Computed values

Q: What does PET-OMat-S (machine-learned potential) give for NbCo4Pt [F-43m]?
A: The formation energy is -0.22 eV atom⁻¹.

Q: What does DFT-r2SCAN give for rhombohedral Mg2La2Pt3 [#166]?
A: The formation energy is -0.93 eV atom⁻¹.

Q: What does r2SCAN+D3(BJ) give for triclinic In2AlGa3Se6 [#1] (P1 configuration) (remark: doubtful: it includes the strain energy of another functional's geometry)?
A: The formation energy is -0.66 eV atom⁻¹.

Q: What does DFT-r2SCAN give for In2AsPS6 [Pmmm]?
A: The formation energy is -0.23 eV atom⁻¹.

Q: What does TPSS give for tetragonal KAu2P [#122] (remark: doubtful)?
A: The formation energy is -0.27 eV atom⁻¹.

Q: What does DFT-r2SCAN give for Hf2Al2NbN5 [R-3m]?
A: The formation energy is -1.44 eV atom⁻¹.

Task: estimate the DFT-PBEsol result for tetragonal SrSnSe2 [#123].
Answer: formation energy -1.26 eV atom⁻¹

Task: estimate the DFT-PBEsol result for tetragonal Pb4SnSTe4 [#139].
Answer: formation energy -0.34 eV atom⁻¹

Q: What does RPA@r2SCAN give for cubic Be4FeGe [#216]?
A: The formation energy is -0.06 eV atom⁻¹.

Task: estimate the DFT-HSE06 result for monoclinic Ag7AuGa2Sb [#8] (remark: doubtful: it includes the strain energy of another functional's geometry).
Answer: formation energy -0.02 eV atom⁻¹

Task: estimate the PET-OMat-S (machine-learned potential) result for In4Ga3AlSb8 [P-4m2].
Answer: formation energy -0.11 eV atom⁻¹

Q: What does DFT-PBEsol give for rhombohedral MgHgCd2Te4 [#160]?
A: The formation energy is -0.43 eV atom⁻¹.